According to r2SCAN + T-matrix and Boltzmann transport, a Be dopant on an Al site (Be$_{\mathrm{Al}}$) in 2H-aluminum nitride (defects of charge -1, no scattering by free electrons or holes, mean over crystal directions) (remark: this method missed its lab check on dopants that give free carriers; the defect's scattering is probably a little low) has a n$_{defect}$ for a 10% reduction in κ$_L$ at 300 K of 3e+19 per cm³ and a n$_{defect}$ for a 50% reduction in κ$_L$ at 300 K of 4.7e+20 per cm³.
At the PBEsol (partly with r2SCAN force constants) + T-matrix and Boltzmann transport level, interstitial O in beta-Si3N4 (P63/m) (charge -2, no free-carrier scattering, averaged over directions) (remark: the same calculation in r2SCAN missed its lab check on dopants that give free carriers; the defect's scattering is probably a little low; this method makes the pure crystal's conductivity far too high; a defect's relative effect may be much too large) shows a n$_{defect}$ for a 10% reduction in κ$_L$ at 300 K of 9.1e+18 per cm³ and a n$_{defect}$ for a 50% reduction in κ$_L$ at 300 K of 1.4e+20 per cm³.
At the HSE06 (partly with r2SCAN force constants) + T-matrix and Boltzmann transport level, Sb on Al's site in zinc-blende AlP (F-43m) (neutral) (remark: the same calculation in r2SCAN missed its lab check; from a small supercell, whose images affect the defect strongly; rough, as an atom is too loosely held to be harmonic; the force constants are rough) shows a n$_{defect}$ for a 10% reduction in κ$_L$ at 300 K of 1.4e+18 per cm³ and a n$_{defect}$ for a 50% reduction in κ$_L$ at 300 K of 2.6e+19 per cm³.
At the r2SCAN + T-matrix and Boltzmann transport level, a Ta dopant on an In site (Ta$_{\mathrm{In}}$) in c-indium sesquioxide (In(C2) site, q = +2, without phonon-carrier scattering) (remark: this method missed its lab check on dopants that give free carriers; the defect's scattering is probably a little low) shows a n$_{defect}$ for a 10% reduction in κ$_L$ at 300 K of 1e+20 per cm³.
According to PBEsol (partly with r2SCAN force constants) + T-matrix and Boltzmann transport, a Fe dopant on a B site (Fe$_{\mathrm{B}}$) in zincblende boron nitride (q = +1, without phonon-carrier scattering) (remark: the same calculation in r2SCAN missed its lab check on dopants that give free carriers; the defect's scattering is probably a little low; from a small supercell, whose images affect the defect strongly) has a n$_{defect}$ for a 10% reduction in κ$_L$ at 300 K of 3.3e+18 per cm³ and a n$_{defect}$ for a 50% reduction in κ$_L$ at 300 K of 7e+19 per cm³.
At the r2SCAN + T-matrix and Boltzmann transport level, a Ga dopant on a Si site (Ga$_{\mathrm{Si}}$) in 4H-silicon carbide (4H phase, defect on the Si h site, charge state -1, without free-carrier scattering, orientationally averaged) (remark: this method missed its lab check on dopants that give free carriers; the defect's scattering is probably a little low) shows a n$_{defect}$ for a 10% reduction in κ$_L$ at 300 K of 4.5e+18 per cm³ and a n$_{defect}$ for a 50% reduction in κ$_L$ at 300 K of 1e+20 per cm³.
At the HSE06 (partly with r2SCAN force constants) + T-matrix and Boltzmann transport level, a Sn dopant on a Ga site (Sn$_{\mathrm{Ga}}$) in ZnInGaO$_4$ (indium gallium zinc oxide) (R3m) (orientationally averaged, ordered configuration, +1 charge state, without scattering by free carriers) (remark: the same calculation in r2SCAN missed its lab check on dopants that give free carriers; the defect's scattering is probably a little low; the real, disordered material conducts heat much less well) shows a n$_{defect}$ for a 10% reduction in κ$_L$ at 300 K of 1.8e+20 per cm³.
According to r2SCAN + T-matrix and Boltzmann transport, W on Al's site in zinc-blende AlAs (F-43m) (charge +1, 2 unpaired electrons, no free-carrier scattering) (remark: this method missed its lab check on dopants that give free carriers; the defect's scattering is probably a little low; leaves out scattering by the defect's spin or reorientation) has a n$_{defect}$ for a 10% reduction in κ$_L$ at 300 K of 1.9e+18 per cm³ and a n$_{defect}$ for a 50% reduction in κ$_L$ at 300 K of 3e+19 per cm³.